First-principles data

Compound; Symmetry; Case; Method; Remark; Highest Γ-point phonon frequency [cm^-1]
InPbTe; No. 166; -; rVV10; without LO-TO splitting; 155
AgAl2NaS4; No. 82; -1% biaxial strain in the (001) plane; DFT (PBEsol); without LO-TO splitting; 438
LaO3Sc; No. 148; -; DFT (PBEsol); without LO-TO splitting; 586
Al2Cd3Te6; No. 146; -; MACE-MPA-0 (machine-learned potential); without LO-TO splitting; 283